First-principles data

crystal; system; functional; remark; per-cell infrared absorption intensity for light polarized normal to the surface [km/mol]
α-cristobalite SiO2(101) with 4.9 single silanols per nm²; "band of the antisymmetric Ru-C stretch of CH bonded to two C and Ru (mixed with the skeletal bend at CH bonded to two C and Ru; one mode per cell) at the reacting site before the step O-Ru(C5H5)* + H2O → O-Ru(OH)* + CpH (earlier: RuCp2 binds at O-H and loses Cp as CpH), 1.6 nm² cell"; DFT (PBEsol); not checked against measurements; 0.9